First-principles data

Task: estimate the r²SCAN result for TiNb2Ge (space group Cmcm, #63).
Answer: states at the Fermi level 0.64 per eV per atom